First-principles data

Within PBE+D3(BJ), AuSbS2 (space group C2/m) (at 1 GPa) (remark: doubtful) is found to have a mean Fermi velocity of 8.057 10⁵ m/s.